Computed values

hexagonal lanthana (space group P-3m1, no. 164), substitutional Bi on the La site
functional: r2SCAN
off-center displacement of Bi (charge state -2): 0.25 Å